Calculated properties

reduced-density amorphous InGaZnO₄ (ρ = 4.75 g cm⁻³), O atom (bonded to 2 Ga and 1 Zn at 1.89 to 1.98 Å), undefected host, quenched structure no. 2; HSE06 on r2SCAN geometries (remark: such values missed their lab check; a learned potential made the glass); ¹⁷O quadrupolar coupling constant C_Q: -4.57 MHz